Computed values

Calculations on PdF4 (space group P2/c) with r²SCAN+rVV10 yield a mean Bader charge on palladium atoms of 1.85 e and a mean Bader charge on fluorine atoms of -0.46 e.

Calculations on C$_{15}$H$_9$BrN$_6$O$_8$ (space group P-1, triclinic) with r²SCAN+rVV10 yield a mean Bader charge on carbon atoms of 0.26 e, a mean Bader charge on hydrogen atoms of 0.19 e, a mean Bader charge on oxygen atoms of -0.47 e, a mean Bader charge on nitrogen atoms of -0.19 e and a mean Bader charge on bromine atoms of -0.73 e.

With r²SCAN+rVV10, we obtain for In4Cl3F (space group Pmn21) a mean Bader charge on indium atoms of 0.76 e, a mean Bader charge on chlorine atoms of -0.74 e and a mean Bader charge on fluorine atoms of -0.83 e.

With DFT (r2SCAN), we obtain for TmAlSi (space group Cmcm) a mean Bader charge on thulium atoms of 1.46 e, a mean Bader charge on aluminum atoms of 0.86 e and a mean Bader charge on silicon atoms of -2.33 e.

Calculations on ordered Fe$_3$Ge$_{0.5}$Si$_{0.5}$ (space group P4/mmm, tetragonal) with DFT (r2SCAN) yield a mean Bader charge on iron atoms of 0.09 e, a mean Bader charge on germanium atoms of -0.35 e and a mean Bader charge on silicon atoms of -0.19 e.

Calculations on Hf$_3$Zr$_2$NbN$_6$ (space group C2/m, monoclinic) with DFT (r2SCAN) yield a mean Bader charge on hafnium atoms of 2.15 e, a mean Bader charge on zirconium atoms of 1.95 e, a mean Bader charge on niobium atoms of 1.44 e and a mean Bader charge on nitrogen atoms of -1.97 e.

Calculations on La$_2$Co$_2$Cu (space group Immm, orthorhombic) with DFT (r2SCAN) yield a mean Bader charge on lanthanum atoms of 1.12 e, a mean Bader charge on cobalt atoms of -0.76 e and a mean Bader charge on copper atoms of -0.72 e.

With DFT (r2SCAN), we obtain for WRh$_6$Pt (space group C2/m, monoclinic) a mean Bader charge on tungsten atoms of 1.15 e, a mean Bader charge on rhodium atoms of -0.13 e and a mean Bader charge on platinum atoms of -0.36 e.